{"formula": "FeCo2Rh2", "sg": "P4/m", "case": "(100) surface", "xc": "DFT (r2SCAN)", "workfunction [eV]": 4.37}
{"formula": "F6 Hg2 Mn1", "sg": "C2/m, monoclinic", "xc": "r2SCAN+U+rVV10", "magnetic moment [μB/atom]": 0.51}
{"formula": "Be2 Cu2 Ge1 O5", "sg": "P1, triclinic", "xc": "DFT (r2SCAN)", "density ρ [g/cm³]": 5.28, "decomposition energy (negative if stable) [meV atom⁻¹]": 109, "cohesive energy of the solid [eV per atom]": 5.14}
{"formula": "Fe1 Ge1 La1 O5", "sg": "C2/c, monoclinic", "xc": "DFT (r2SCAN)", "density ρ [g/cm³]": 5.68, "decomposition energy (negative if stable) [meV atom⁻¹]": 21, "cohesive energy of the solid [eV per atom]": 5.77}
{"formula": "L12 FeNi3", "sg": "Pm-3m", "case": "(100) surface", "xc": "DFT (r2SCAN)", "surface formation energy [J m⁻²]": 2.61}
{"formula": "Au4 S3 Sr1", "sg": "C2/m, monoclinic", "xc": "DFT (r2SCAN)", "ΔH_f [eV per atom]": -0.63}
{"formula": "Ba5 Mo2 O15 Tc3", "sg": "P6_3/mmc, hexagonal", "xc": "SCAN", "computed electronic band gap [eV]": 0.00}
{"formula": "Co2 O3", "sg": "C2/m, monoclinic", "xc": "DFT (r2SCAN)", "ΔH_f [eV per atom]": -1.23}
{"formula": "In1 K1 S10 Sn4", "sg": "C2/m, monoclinic", "xc": "r2SCAN+rVV10", "V/N [Å³/atom]": 25.2}
{"formula": "As1 Fe1 Mg1", "sg": "P4/nmm, tetragonal", "case": "no spin", "xc": "DFT (r2SCAN)", "V/N [Å³/atom]": 15.1}
{"formula": "F1 Lu1 O3 Zr1", "sg": "P2_1, monoclinic", "xc": "DFT (r2SCAN)", "ΔH_f [eV per atom]": -3.90}
{"formula": "O3 Sc1 Y1", "sg": "R3c, rhombohedral", "xc": "hybrid DFT (HSE06)", "computed direct gap E_g^dir [eV]": 6.27}
{"formula": "Sr3O2(SO4)", "sg": "P21/c", "xc": "DFT (r2SCAN)", "density ρ [g/cm³]": 4.17, "decomposition energy (negative if stable) [meV atom⁻¹]": 44, "cohesive energy of the solid [eV per atom]": 5.14}
{"formula": "Ir1 O6 Y1 Zr1", "sg": "P2/c, monoclinic", "xc": "DFT (r2SCAN)", "V/N [Å³/atom]": 11.9}
{"formula": "Al1 Fe1 Mn1(101) slab", "sg": "I4mm, tetragonal", "xc": "DFT (r2SCAN)", "surface formation energy [J m⁻²]": 1.91}
{"formula": "Fe1 Mg1 Mo1 O4", "sg": "Imm2, orthorhombic", "xc": "hybrid DFT (HSE06)", "computed direct gap E_g^dir [eV]": 1.80, "density ρ [g/cm³]": 5.23}
{"formula": "Mg1 O6 S1 Sr2", "sg": "Cmme, orthorhombic", "xc": "DFT (r2SCAN)", "V/N [Å³/atom]": 13.0}
{"formula": "Ca3MoO5", "sg": "P3", "xc": "DFT (r2SCAN)", "V/N [Å³/atom]": 13.1}
{"formula": "Cr2 I2 S1 Se1", "sg": "P2_1/m, monoclinic", "xc": "hybrid DFT (HSE06)", "computed direct gap E_g^dir [eV]": 1.24}
{"formula": "Al5 Os8 Re2 Ta5(118) slab", "sg": "I4/mmm, tetragonal", "xc": "DFT (r2SCAN)", "surface formation energy [J m⁻²]": 3.21}
{"formula": "Sn3NbTe5", "sg": "P1", "xc": "r2SCAN+rVV10", "V/N [Å³/atom]": 30.4}
{"formula": "Ag4 Ba1 Hf1", "sg": "P2/m, monoclinic", "case": "no spin", "xc": "DFT (r2SCAN)", "V/N [Å³/atom]": 24.7}
{"formula": "Ba5 C2 Cu1 O2", "sg": "Pm, monoclinic", "xc": "r2SCAN+rVV10", "remark": "the magnetic order is undecided", "magnetic moment [μB/atom]": 0.04}
{"formula": "Bi1 In1 Mn1 Te4", "sg": "P3m1, trigonal", "xc": "r2SCAN+rVV10", "magnetic moment [μB/atom]": 0.00}
{"formula": "K3TiTe3", "sg": "Cmce", "xc": "r2SCAN+rVV10", "density ρ [g/cm³]": 3.40, "decomposition energy (negative if stable) [meV atom⁻¹]": 6, "cohesive energy of the solid [eV per atom]": 3.29}
{"formula": "Ti3MoN5", "sg": "P-6m2", "xc": "DFT (r2SCAN)", "density ρ [g/cm³]": 5.43, "cohesive energy of the solid [eV per atom]": 6.05, "N(E_F) [per eV per atom]": 0.35}
{"formula": "Co1 Sc1 Te1", "sg": "F-43m, cubic", "xc": "DFT (r2SCAN)", "ΔH_f [eV per atom]": -0.77}
{"formula": "Ga2 N4 W1", "sg": "Pmn2_1, orthorhombic", "xc": "DFT (r2SCAN)", "V/N [Å³/atom]": 11.5}
{"formula": "B3 Ba5 Cl1 O9", "sg": "C222_1, orthorhombic", "xc": "DFT (r2SCAN)", "clamped-ion permittivity ε_∞ computed with the r2SCAN functional": 3.09}
{"formula": "VCr2CoAs3", "sg": "C2/m", "xc": "r2SCAN+rVV10", "ΔH_f [eV per atom]": -0.33}
{"formula": "Ni5GeO4(BO3)2", "sg": "P21/c", "xc": "r2SCAN+U", "ΔH_f [eV per atom]": -1.76}
{"formula": "Cs1 In3 Te4", "sg": "P4/mcc, tetragonal", "xc": "r2SCAN+rVV10", "magnetic moment [μB/atom]": 0.00}